Relaxed structures from a DFT study of these cases:
- cleavage on the (010) plane of ZrO2 (P21/c); baddeleyite structure, axes a < b < c, β = 99°
- the (010) surface of ZrO2 (P21/c); baddeleyite structure, axes a < b < c, β = 99°, cut between atomic planes 0.08 Å apart, with O outermost on both sides

They can include metastable forms, forms that only their symmetry keeps from distorting, and reference structures, such as a clean host or a free molecule. Many lattices were held, and may come from another functional. Learned potentials proposed many of the starting structures, and made any amorphous part.

A slab (24 O and 12 Zr atoms), relaxed in r2SCAN with the first 8 atoms held:
36
Lattice="5.1544 0 0 0.871 5.2596 0 0 0 29" pbc="T T F"
Zr 4.349 3.733 12.995
Zr 1.676 1.526 13.433
O 0.925 3.446 14.088
O 3.688 5.143 14.483
O 3.253 2.513 14.558
O 0.49 0.816 14.953
Zr 2.111 4.156 15.607
Zr 3.914 1.103 16.046
O 5.507 2.371 7.046
O 3.315 4.956 7.012
Zr 1.397 1.032 8.076
Zr 4.399 3.673 8.071
O 5.911 4.992 8.82
O 2.922 2.316 8.924
O 3.339 4.952 9.601
O 5.502 2.325 9.693
Zr 1.812 3.711 10.283
Zr 3.914 1.047 10.735
O 5.635 4.574 11.504
O 2.837 2.707 11.74
O 2.485 0.182 12.072
O 5.126 1.842 12.3
O 5.562 4.472 16.741
O 2.92 2.811 16.968
O 2.402 0.078 17.301
O 5.199 1.944 17.537
Zr 4.35 3.676 18.306
Zr 1.376 1.082 18.758
O 5.938 4.955 19.347
O 2.904 2.322 19.44
O 3.357 4.946 20.117
O 5.475 2.362 20.22
Zr 3.964 1.044 20.97
Zr 1.833 3.662 20.965
O 2.88 2.326 22.029
O 5.943 5 21.995

A slab (24 O and 12 Zr atoms), relaxed in r2SCAN with the first 8 atoms held:
36
Lattice="5.1544 0 0 0.871 5.2596 0 0 0 28.1" pbc="T T F"
Zr 2.111 4.156 12.525
Zr 3.914 1.103 12.964
O 5.536 4.444 13.618
O 2.773 2.746 14.013
O 2.337 0.117 14.088
O 5.1 1.814 14.483
Zr 4.349 3.733 15.137
Zr 1.676 1.526 15.576
O 3.138 2.722 6.511
O 0.419 0.607 6.581
Zr 2.089 4.186 7.425
Zr 4.019 1.27 7.608
O 5.418 4.196 8.235
O 2.386 0.185 8.66
O 2.714 2.85 9.009
O 5.072 1.726 9.26
Zr 4.358 3.731 9.915
Zr 1.698 1.537 10.33
O 0.898 3.409 11.031
O 3.667 5.158 11.325
O 3.26 2.517 11.521
O 0.487 0.802 11.867
O 0.922 3.432 16.233
O 3.696 5.147 16.58
O 3.231 2.528 16.775
O 0.463 0.779 17.07
Zr 2.134 4.167 17.771
Zr 3.922 1.101 18.186
O 5.508 4.356 18.84
O 2.278 0.22 19.092
O 2.822 2.815 19.44
O 4.982 1.567 19.866
Zr 4.454 3.9 20.493
Zr 1.653 1.556 20.675
O 0.854 3.237 21.52
O 2.702 0.092 21.589

A slab (24 O and 12 Zr atoms), relaxed in r2SCAN with the first 9 atoms held:
36
Lattice="5.1544 0 0 0.871 5.2596 0 0 0 28.6" pbc="T T F"
O 5.1 1.814 12.34
Zr 4.349 3.733 12.995
Zr 1.676 1.526 13.433
O 0.925 3.446 14.088
O 3.688 5.143 14.483
O 3.253 2.513 14.558
O 0.49 0.816 14.953
Zr 2.111 4.156 15.607
Zr 3.914 1.103 16.046
O 3.325 5.167 6.979
O 5.166 2.016 7.058
Zr 4.372 3.704 7.897
Zr 1.569 1.357 8.076
O 1.049 3.701 8.694
O 3.202 2.444 9.138
O 3.748 5.037 9.476
O 0.52 0.904 9.735
Zr 2.104 4.155 10.384
Zr 3.891 1.091 10.8
O 5.558 4.468 11.493
O 2.793 2.73 11.799
O 2.329 0.11 11.99
O 5.543 4.43 16.686
O 2.329 0.124 17.145
O 2.767 2.736 17.104
O 5.104 1.776 17.609
Zr 4.383 3.75 18.204
Zr 1.638 1.564 18.707
O 0.912 3.419 19.417
O 3.726 5.247 19.593
O 3.329 2.568 19.673
O 0.567 0.724 20.576
Zr 2.45 4.056 20.941
Zr 3.789 1.115 21.204
O 2.65 2.488 22.109
O 3.923 4.845 22.088

A slab (24 O and 12 Zr atoms), relaxed in r2SCAN with the first 8 atoms held:
36
Lattice="5.1544 0 0 0.871 5.2596 0 0 0 28.1" pbc="T T F"
Zr 2.111 4.156 12.525
Zr 3.914 1.103 12.964
O 5.536 4.444 13.618
O 2.773 2.746 14.013
O 2.337 0.117 14.088
O 5.1 1.814 14.483
Zr 4.349 3.733 15.137
Zr 1.676 1.526 15.576
O 3.124 2.714 6.508
O 0.413 0.606 6.584
Zr 2.083 4.18 7.424
Zr 4.012 1.269 7.607
O 5.409 4.181 8.226
O 2.382 0.179 8.664
O 2.713 2.844 9.004
O 5.067 1.717 9.265
Zr 4.354 3.727 9.915
Zr 1.697 1.534 10.329
O 0.9 3.412 11.025
O 3.667 5.156 11.326
O 3.26 2.516 11.519
O 0.49 0.804 11.873
O 0.917 3.46 16.218
O 3.693 5.154 16.633
O 3.26 2.506 16.678
O 0.486 0.854 17.138
Zr 2.08 4.142 17.734
Zr 3.954 1.07 18.241
O 5.554 4.476 18.952
O 2.738 2.648 19.128
O 2.266 0.067 19.204
O 5.026 1.91 20.109
Zr 4.014 3.838 20.473
Zr 1.805 1.52 20.737
O 2.941 0.146 21.642
O 2.545 3.046 21.626

A slab (24 O and 12 Zr atoms), relaxed in r2SCAN with the first 8 atoms held:
36
Lattice="5.1544 0 0 0.871 5.2596 0 0 0 28.1" pbc="T T F"
Zr 2.111 4.156 12.525
Zr 3.914 1.103 12.964
O 5.536 4.444 13.618
O 2.773 2.746 14.013
O 2.337 0.117 14.088
O 5.1 1.814 14.483
Zr 4.349 3.733 15.137
Zr 1.676 1.526 15.576
O 2.969 2.574 6.638
O 5.987 5.18 6.651
Zr 4.043 1.24 7.689
Zr 1.916 3.882 7.691
O 5.551 2.585 8.475
O 3.411 5.18 8.513
O 3.011 2.534 9.222
O 5.114 0.047 9.289
Zr 1.445 1.302 10.103
Zr 4.457 3.809 10.081
O 1.012 3.169 11.012
O 2.755 0.062 11.255
O 3.591 2.778 11.695
O 0.426 0.713 11.817
O 0.862 3.342 16.285
O 3.156 0.148 16.405
O 3.194 2.69 16.848
O 0.58 0.537 17.089
Zr 4.025 1.176 18.019
Zr 1.884 3.929 17.999
O 5.558 2.673 18.812
O 3.453 5.159 18.879
O 2.983 2.545 19.59
O 5.994 5.21 19.627
Zr 1.488 1.248 20.411
Zr 4.485 3.866 20.413
O 5.559 2.546 21.451
O 3.416 5.202 21.463
